DFT results

MgHg2S3 (Cmc21), (100) surface, 6.1 Å film by r2SCAN -> electron affinity 3.88 eV
Ag2Cd4Tl2S7Cl (P1), middle pair by r2SCAN -> shortest distance between the two Cl atoms 5.753 Å
MgSc3In2 (P-3m1) by HISS -> density of states within about 0.4 eV of the Fermi level 0.517 states/eV per atom
Mo3 S6 Te2 W1 (P3m1), Fe dopant on a Mo site (site 1 of 3), 1 in 9 by r2SCAN+rVV10 -> net spin moment of the cell 2 μB, largest spin moment on one atom 1.817 μB
Be1 Hg1 S2(010) surface (Pmn2<sub>1</sub>), 22.9 Å film by HSE06 -> surface energy 0.28 J/m²
Au1 Cu2 In4 Ni5 (P3m1), Co dopant on a Cu site (next to 3 Au, 5 In and 6 Ni), 1 in 6 by r2SCAN+rVV10 -> density of states within about 0.4 eV of the Fermi level 0.511 states/eV per atom, spin polarisation near the Fermi level -8.19 %, largest spin moment on one atom 1.845 μB
Cd1 Mg3 O7 Zn3 (Cm), neutral Zn vacancy (site 1 of 3), 28-atom cell, from the pure elements by r2SCAN -> formation energy 6.43 eV
In1 Pd1 Pt1 Y1 (F-43m) by PBEsol -> formation energy -0.89 eV per atom
Mn1 Sb2 Sr1(101) surface (P4/nmm), 12.2 Å film by PBEsol (remark: not the ground state) -> net magnetic moment 0.69 μB per atom
Mo1 S4 Te4 W3 (Cm), 2D form, 1 layer by r2SCAN+rVV10 -> mean distance to the nearest neighbour 2.525 Å, height between the outermost atoms 3.683 Å, lattice constant a 3.353 Å, lattice constant b 11.56 Å
Br2 Se1 Sr2, S dopant on a Br site in a sheet, 1 in 14 by r2SCAN (remark: doubtful) -> ionization potential 6.90 eV
Au5 Ge1 Zn4(110) surface (P4/mmm), 4.5 Å film by optPBE-vdW (remark: doubtful) -> density of states within about 0.2 eV of the Fermi level 0.306 states/eV per atom